DFT results

Calculations on MgAs2 (I4122) with r²SCAN yield a change of the gap with temperature near 300 K at a fixed lattice, with r2SCAN's phonons of -0.369 meV/K.

Calculations on Li2SrSe2 (P-3m1) with r²SCAN yield a change of the gap with temperature near 300 K at a fixed lattice, with r2SCAN's phonons of -0.534 meV/K.

With r²SCAN, we obtain for ZnInAlS4 (I-4) a change of the gap with temperature near 300 K at a fixed lattice, with r2SCAN's phonons of -0.815 meV/K.

Calculations on post-perovskite CaSnO3 with r²SCAN yield a change of the gap with temperature near 300 K at a fixed lattice, with r2SCAN's phonons of -0.773 meV/K.